Calculated properties

## silanol-terminated SiO2 (α-cristobalite, (101) face) with 4.9 single ≡Si–OH sites per nm², O atom (in Cl4HMoO; bonded to H and Mo; donating an H bond to O) of the adsorbed product of the step O-H* + MoOCl4 → O-MoCl4(OH)*, coverage 0.61 × 10¹⁴ cm⁻²
r²SCAN ΔSCF on r²SCAN+rVV10 geometries results
remark: its lab check passed, but had no case like this; the product may have lower forms
O 1s binding energy (referenced to the vacuum level of the adsorbate-free surface, calibrated to one measured line): 537.74 eV
E_B(O 1s) − E_B(substrate O 1s): -0.23 eV
initial-state term of ΔE_B(O 1s) relative to the substrate line: 1.39 eV
final-state contribution to the O 1s core-level shift relative to the substrate peak: -1.62 eV

## bare monoclinic HfO2(-111), surface O atom (bonded to 2 Hf, and to Si of the adsorbate; level with the adsorbate-free surface's top heavy atom) beside the adsorbed product of the step SiMe3Cl → SiMe3* + Cl*, coverage 0.76 per nm²
r²SCAN ΔSCF on r²SCAN+rVV10 geometries results
remark: its lab check passed, but had no case like this; the product may have lower forms
O 1s binding energy (referenced to the vacuum level of the adsorbate-free surface, calibrated to one measured line): 536.06 eV
E_B(O 1s) − E_B(substrate O 1s): 0.58 eV
initial-state term of ΔE_B(O 1s) relative to the substrate line: -0.03 eV
final-state contribution to the O 1s core-level shift relative to the substrate peak: 0.61 eV

## amorphous InGaZnO4 surface with OH at an areal density of 6.9 nm⁻², O atom (in ClMoO2; bonded to Mo; accepting an H bond from O; one of 2 alike) of reacted MoO2Cl2 (split into ClMoO2 (on O) and Cl (on Ga)), coverage 0.86 × 10¹⁴ cm⁻²
HSE06 ΔSCF on r²SCAN+rVV10 geometries results
remark: its lab check passed, but had no case like this; one small patch, and a learned potential made the glass; the surface is metastable, as it has a lower form; other products may be lower
O 1s binding energy (referenced to the vacuum level of the adsorbate-free surface, calibrated to one measured line): 536.12 eV
E_B(O 1s) − E_B(substrate O 1s): 1.59 eV

## a-SiO2 between two Mo(110) contacts (1.8 extra O/nm²), O atom (bonded to 1 Si at 1.66 Å and 2 Mo at 2.11 to 2.29 Å; 1.7 Å into the amorphous SiO2 from the electrode's outer plane) in a stack
r²SCAN ΔSCF results
remark: atoms' shifts narrowly missed their lab check; one small model of the interface; the stack has a lower, rebuilt form; the oxide's binding energies are probably too high
Fermi-level-referenced O 1s binding energy (calibrated with one measured line): 530.47 eV

## clean m-ZrO2(-111), O atom (bonded to C, and to Zr of the surface; accepting an H bond from O) of intact adsorbed acetylacetone (enol), coverage 0.75 × 10¹⁴ cm⁻²
HSE06 ΔSCF on r²SCAN+rVV10 geometries results
remark: its lab check passed, but had no case like this; at best metastable, as a reacted form is lower
O 1s binding energy (referenced to the vacuum level of the adsorbate-free surface, calibrated to one measured line): 535.88 eV
E_B(O 1s) − E_B(substrate O 1s): 0.70 eV

## amorphous Al2O3 between TiN(001) electrodes with 5.2 more O per nm², O atom (bonded to 3 Al at 1.89 to 2.05 Å and 1 Ti at 2.21 Å; 2.3 Å from the defect's centre; 2.1 Å into the amorphous Al2O3 from the electrode's outer plane) at an O vacancy (3.9 Å into the amorphous Al2O3 from the electrode's outer plane) in a stack
PBEsol ΔSCF on r²SCAN geometries results
remark: atoms' shifts narrowly missed their lab check; one small model of the interface; the stack has a lower, rebuilt form; the oxide's binding energies are probably too high
Fermi-level-referenced O 1s binding energy (calibrated with one measured line): 530.69 eV

## clean c-TaN(100) with a distorted structure, O atom (bonded to C; one of 2 alike) of intact adsorbed Mo(CO)6, coverage 0.65 × 10¹⁴ cm⁻²
r²SCAN ΔSCF on r²SCAN+rVV10 geometries results
remark: its lab check passed, but had no case like this; the thin slab distorts; the surface is metastable, as it has a lower form; the slab is probably too thin, so it may be 0.4 eV off; a charge-transfer final state, so the main line may lie higher
O 1s XPS peak position on a Fermi-referenced binding-energy scale calibrated with one measured line: 532.92 eV

## bare amorphous Al2O3, surface O atom (bonded to 2 Al, and to Ti of the adsorbate; 0.1 Å above the adsorbate-free surface's top heavy atom; one of 2 alike) beside reacted TiCl4 (split into Cl3Ti (on Al and O) and Cl (on Al)), coverage 0.90 per nm²
HSE06 ΔSCF on r²SCAN+rVV10 geometries results
remark: its lab check passed, but had no case like this; one small patch, and a learned potential made the glass; other products may be lower
O 1s binding energy (referenced to the vacuum level of the adsorbate-free surface, calibrated to one measured line): 537.22 eV
E_B(O 1s) − E_B(substrate O 1s): 0.39 eV

## HfO2/SiO2 on a (110)-oriented silicon substrate, mean line of the regular O atoms inside the amorphous HfO2 in a stack
r²SCAN ΔSCF on HSE06 geometries results
remark: one small model of the interface; includes this model's interface dipole
depth of the O 1s core level below the Si valence band maximum, calibrated using one measured XPS peak: 530.42 eV

## Mo(110) (clean surface), O atom (in C10H14CuO4; bonded to C and Cu, and to Mo of the surface) of the adsorbed product of the step Cu(acac)2 → Cu(acac)* + acac*, coverage 0.89 × 10¹⁴ cm⁻²
PBEsol ΔSCF on r²SCAN+rVV10 geometries results
remark: its lab check passed, but had no case like this; the product may have lower forms
O 1s XPS peak position on a Fermi-referenced binding-energy scale calibrated with one measured line: 531.48 eV

## Si-terminated bare CoSi2(111) surface (outermost trilayer Si-Co-Si), O atom (bonded to C; one of 4 alike) of intact adsorbed W(CO)6, coverage 0.91 × 10¹⁴ cm⁻²
RPBE ΔSCF on r²SCAN+rVV10 geometries results
remark: its lab check passed, but had no case like this; partly dissociated, with a bond stretched by over 18%; at best metastable, as a reacted form is lower
O 1s XPS peak position on a Fermi-referenced binding-energy scale calibrated with one measured line: 532.13 eV

## hydroxylated bixbyite Y2O3(111), with 3.1 bridging OH per nm², surface O atom (bonded to Y, and to Mo of the adsorbate; 1.0 Å above the adsorbate-free surface's top heavy atom) beside the adsorbed product of the step O-H* + MoO2Cl2 → O-MoO2Cl* + HCl, coverage 0.52 per nm²
HSE06 ΔSCF on r²SCAN+rVV10 geometries results
remark: its lab check passed, but had no case like this; the product may have lower forms; less sure, as electrons probably drifted into a level that the hole pulls down
O 1s binding energy (referenced to the vacuum level of the adsorbate-free surface, calibrated to one measured line): 535.87 eV
E_B(O 1s) − E_B(substrate O 1s): 3.06 eV

## amorphous HfO2 layer contacted on both sides by Ru(0001), O atom (bonded to 2 Hf at 2.04 to 2.25 Å and 2 Ru at 2.17 to 2.21 Å; 1.7 Å into the amorphous HfO2 from the electrode's outer plane) in a stack
r²SCAN ΔSCF results
remark: atoms' shifts narrowly missed their lab check; one small model of the interface; the stack has a lower, rebuilt form; the oxide's binding energies are probably too high
Fermi-level-referenced O 1s binding energy (calibrated with one measured line): 530.21 eV

## a-Al2O3 between two Mo(110) contacts (6.2 extra O/nm²), O atom (bonded to 2 Al at 1.69 to 1.72 Å with an angle of 141°; 2.5 Å from the defect's centre; 2.6 Å into the amorphous Al2O3 from the electrode's outer plane) at a Mo vacancy (0.3 Å outside the electrode's outer plane) in a stack
LAK ΔSCF on r²SCAN geometries results
remark: atoms' shifts narrowly missed their lab check; one small model of the interface; the stack has a lower, rebuilt form; the oxide's binding energies are probably too high
Fermi-level-referenced O 1s binding energy (calibrated with one measured line): 530.25 eV

## monoclinic HfO2(010) between Pt(111) electrodes, O atom (bonded to 2 Hf at 2.00 to 2.06 Å and 1 Pt at 2.07 Å; 2.0 Å into the monoclinic HfO2(010) from the electrode's outer plane) in a stack
PBEsol ΔSCF on r²SCAN geometries results
remark: atoms' shifts narrowly missed their lab check; one small model of the interface; the oxide's binding energies are probably too high
Fermi-level-referenced O 1s binding energy (calibrated with one measured line): 530.02 eV

## (2×2)-O/Ru(0001) (0.25 ML, hcp hollow), surface O atom (bonded to 3 Ru, and to Al of the adsorbate; 0.1 Å above the adsorbate-free surface's top heavy atom) beside intact adsorbed AlEt3, coverage 0.99 × 10¹⁴ cm⁻²
r²SCAN ΔSCF on r²SCAN+rVV10 geometries results
remark: its lab check passed, but had no case like this
O 1s XPS peak position on a Fermi-referenced binding-energy scale calibrated with one measured line: 530.66 eV

## gaseous bis(acetylacetonato)palladium (Pd(acac)2), O atom (bonded to C and Pd; one of 4 alike), molecule in vacuo
PBEsol ΔSCF on r²SCAN+rVV10 geometries results
remark: its lab check passed, but lacked some of these elements
O 1s binding energy (referenced to the vacuum level, calibrated to one measured line): 537.27 eV
O 1s core-level shift with respect to O bound to 2 H atoms in gaseous H2O: -2.63 eV

## Rh(111) (clean surface), O atom (bonded to Ru) of intact adsorbed RuO4, coverage 1.01 × 10¹⁴ cm⁻²
r²SCAN ΔSCF on r²SCAN+rVV10 geometries results
remark: its lab check passed, but had no case like this; partly dissociated, with a bond stretched by over 18%; at best metastable, as a reacted form is lower
O 1s XPS peak position on a Fermi-referenced binding-energy scale calibrated with one measured line: 529.50 eV

## TiN(001)/a-SiO2/TiN(001) (+1.7 O/nm²), O atom (bonded to 1 Si at 1.63 Å and 1 Ti at 1.89 Å with an angle of 103°; 3.0 Å from the defect's centre; 2.1 Å into the amorphous SiO2 from the electrode's outer plane) at C on O's site (2.7 Å into the amorphous SiO2 from the electrode's outer plane) in a stack
PBEsol ΔSCF on r²SCAN geometries results
remark: atoms' shifts narrowly missed their lab check; one small model of the interface; atoms move off their sites; the oxide's binding energies are probably too high
Fermi-level-referenced O 1s binding energy (calibrated with one measured line): 530.42 eV

## clean (001) face of TiSi2 in the C54 structure, O atom (bonded to H and O) of intact adsorbed H2O2, coverage 0.64 × 10¹⁴ cm⁻²
r²SCAN ΔSCF on r²SCAN+rVV10 geometries results
remark: its lab check passed, but had no case like this; the thin slab distorts; the surface is metastable, as it has a lower form; at best metastable, as a reacted form is lower
O 1s XPS peak position on a Fermi-referenced binding-energy scale calibrated with one measured line: 531.39 eV

## clean (110) surface of NiAl, O atom (bonded to H and C, and to Al of the surface) of intact adsorbed MeOH, coverage 1.08 × 10¹⁴ cm⁻²
PBEsol ΔSCF on r²SCAN+rVV10 geometries results
remark: its lab check passed, but had no case like this
O 1s XPS peak position on a Fermi-referenced binding-energy scale calibrated with one measured line: 533.89 eV

## bare (101) surface of anatase TiO2, O atom (in ClMoO2; bonded to Mo, and to Ti of the surface) of the adsorbed product of the step MoO2Cl2 → MoO2Cl* + Cl*, coverage 0.86 × 10¹⁴ cm⁻²
HSE06 ΔSCF on r²SCAN+rVV10 geometries results
remark: its lab check passed, but had no case like this; the product may have lower forms
O 1s binding energy (referenced to the vacuum level of the adsorbate-free surface, calibrated to one measured line): 536.59 eV
E_B(O 1s) − E_B(substrate O 1s): 0.95 eV

## gaseous 1-dimethylamino-2-methyl-2-propanol (Hdmamp), O atom (bonded to H and C), molecule in vacuo
RPBE ΔSCF on r²SCAN+rVV10 geometries results
O 1s binding energy (referenced to the vacuum level, calibrated to one measured line): 537.65 eV
O 1s core-level shift with respect to O bound to 2 H atoms in gaseous H2O: -2.25 eV

## monoclinic HfO2(010) between W(110) electrodes, O atom (bonded to 3 Hf at 2.09 to 2.27 Å and 1 W at 2.15 Å; 2.1 Å into the monoclinic HfO2(010) from the electrode's outer plane) in a stack
LAK ΔSCF on r²SCAN geometries results
remark: atoms' shifts narrowly missed their lab check; one small model of the interface; the oxide's binding energies are probably too high
Fermi-level-referenced O 1s binding energy (calibrated with one measured line): 531.13 eV